DFT results

* Ta₃NbSi₂ (tantalum niobium silicide) [Cmmm, #65], (113) face: GGA-PBEsol surface energy 2.76 J/m²
* Ba₂₄IrSb₇(BO₃)₈(101̄3) slab [P3̄m1, #164]: r²SCAN (remark: may be polar) surface energy 0.71 J/m²
* Ni-Be compound Ni₅Be₆ [Immm, #71], (114) face, no spin: r²SCAN surface energy 2.50 J/m²
* TiO(SO4) [Pnma], (102) surface: r²SCAN surface energy 0.57 J/m²
* La2InGe2 [P4/mbm], (210) surface: r²SCAN+rVV10 surface energy 0.99 J/m²
* Zr-Cu-Au compound Zr₆CuAu₂ [Fmmm, #69], (011) face: r²SCAN surface energy 1.81 J/m²
* Cu₆TaO₈ (copper tantalum oxide) [I422, #97], (112) face: r²SCAN surface energy 0.50 J/m²
* Sr-Ru-Sn compound SrRuSn₂ [Cmcm, #63], (112) face: r²SCAN surface energy 0.84 J/m²
* Cs₂WO₄ (cesium tungsten oxide) [Pnma, #62], (101) face: r²SCAN surface energy 0.21 J/m²
* IrPt3Si2 [P-4m2], (110) surface: r²SCAN surface energy 2.08 J/m²
* HfZr₂O₆ (hafnium zirconium oxide) [Pbca, #61], (120) face: r²SCAN surface energy 1.62 J/m²
* KAcSiO₄(001) slab [Pnma, #62]: r²SCAN surface energy 0.97 J/m²
* AgSe [P63mc], (10-11) surface: r²SCAN surface energy 0.10 J/m²
* ZrCo₂Si₂ (zirconium cobalt silicide) [I4/mmm, #139], (001) face, no spin: r²SCAN surface energy 2.18 J/m²
* ThTaN₃ (thorium tantalum nitride) [Pnma, #62], (001) face: r²SCAN surface energy 1.52 J/m²
* ScNi₄Si (scandium nickel silicide) [Cmmm, #65], (010) face, no spin: r²SCAN surface energy 2.14 J/m²
* Zr5Pt2In4 [Pnnm], (110) surface: r²SCAN surface energy 1.64 J/m²
* BaCa₇Te₈F₄₈(100) slab [I4mm, #107]: r²SCAN surface energy 1.15 J/m²
* Zr-Cd compound Zr₂Cd₃ [R3̄m, #166], (011̄5) face: GGA-PBEsol surface energy 1.03 J/m²
* La-Tm-Ru compound La₂Tm₃Ru₂ [C2/c, #15], (100) face: r²SCAN surface energy 0.99 J/m²
* Tl₂O (thallium oxide) [P6₃/mmc, #194], (101̄4) face: r²SCAN+rVV10 surface energy 0.41 J/m²
* W-Al compound WAl₃ [C2/m, #12], (100) face: r²SCAN surface energy 2.02 J/m²
* Cs₂SrF₄ (cesium strontium fluoride) [Pbam, #55], (110) face: r²SCAN+rVV10 surface energy 0.34 J/m²
* CdSc4Hf(AsO4)6 [Imm2], (110) surface: r²SCAN surface energy 0.90 J/m²